Simulation summary

Formula; Method; Remark; Result
gas-phase reaction [BCl2(NEtMe)]2 → 2 BCl2(NEtMe); PBE0-D3(BJ); not checked against measurements; "dissociation enthalpy ΔH at 298 K 55.5 kJ/mol; reaction entropy at 298 K and 1 bar 258 J/(mol K)"
gas-phase reaction [Hf(NCO)4]2 → 2 Hf(NCO)4; r2SCAN-D4//PBE0-D3(BJ); not checked against measurements; dissociation enthalpy ΔH at 298 K 86.6 kJ/mol
gas-phase reaction B2H6 → 2 BH3; ωB97M-V//PBE0-D3(BJ) in PySCF; not checked against measurements; dissociation enthalpy ΔH at 298 K 165.2 kJ/mol
gas-phase reaction [InCl2(NMe2)]2 → 2 InCl2(NMe2); ωB97M(2)//PBE0-D3(BJ); not checked against measurements; dissociation enthalpy ΔH at 298 K 257.1 kJ/mol